The etch step Br(g) → Br (on the site's own Ge), with none of the surface's bonds parted (the first reaction of Br• near the Ge-Ge dimer bond of (*Ge)2(*GeCl)GeCl) on dimer-reconstructed Ge(100)-(2×1) surface with each dimer atom capped by one Cl (1.28 nm² cell) was studied in r2SCAN+rVV10 (remark: its electronic state is in doubt; without the halogen atom's spin-orbit coupling), where its ΔZPE of reaction (separated reactants → product) equals 0.01 eV.
The etch step (*Si)SiH3 → *SiH + SiH2(g) (SiH2 leaving; once the site has reacted with 2 H2) on Si(110), with one H on each top Si atom (1.25 nm² cell) was studied in r2SCAN+rVV10 (remark: may include the relief of strain in an etched pit), where its zero-point energy change of reaction, to the separated products equals -0.19 eV.
The etch step (*N)3Si(OH) + H2O(g) → (*N)2Si(OH)2 + *NH (H2O breaking the Si-N back bond, with a neighbouring group of the surface as the proton's relay) on amorphous Si3N4 with 4.3 NH2 and 4.3 NH per nm² (at the Si that starts bonded to O at 1.65, N at 1.73, N at 1.78 and N at 1.79 Å, whose 1.73 Å bond breaks, 1.16 nm² cell) was studied in r2SCAN+rVV10 (remark: its edge-sharing tetrahedra may be unusually reactive; one patch of a glass that a learned potential made; one site of one small amorphous model; the surface is metastable, as it has a lower form), where its ΔZPE of reaction, from isolated reactants to product equals 0.17 eV.
Within r2SCAN+rVV10, the reaction Ti-O + HF → Ti-F + H-O of one molecule with one Ti-O bond in SrTiO3 glass (at one 1.79 Å bond picked for a low transition state, with the attacked Ti bonded to 5 O, and the leaving O to 2 Ti and 1 Sr at angles of 106° and 157° to the bond) (remark: a learned potential made the glass; other bonds change too; the molecule falls apart with no barrier; the attacked bond doesn't fully break) is found to have a ZPE-corrected minus uncorrected reaction energy (both measured from the free gas and the empty glass) of 0.10 eV.